1. ordered Mg2Ge0.5Si0.5O4 (space group P3m1): GLLB-SC (remark: doubtful: the differences between the cells may be largely numerical noise or rounding) mean electron mass 0.51 m_e
2. Hf2Ti3Mo3N8 (space group Pm): DFT (r2SCAN) density of states within about 0.4 eV of the Fermi level 0.351 states/eV per atom
3. InB2N3, atomically thin sheet, uniaxial ΔL/L_0 = +3% along the in-plane direction orthogonal to a shortest lattice vector: hybrid DFT (HSE06) electron affinity 1.63 eV
4. Rb2CaH4 (space group I4/mmm): DFT (r2SCAN) (remark: without LO-TO splitting) top optical phonon 1172 cm-1
5. scandium lanthanum aluminum oxide Sc2LaAlO6 (space group R3), under 6 GPa: DFT (PBE) volume 11.8 Å³/atom
6. Li4OS (space group P-43m): DFT (r2SCAN) energy of formation -1.47 eV/atom
7. Li2HOCl (space group Pnma): DFT (PBE) mean electron mass 0.58 m_e
8. Sc2RuBiO6 (space group R3): DFT (PBEsol) (remark: doubtful: the smearing may have much effect on the result) net moment 0.10 μB/atom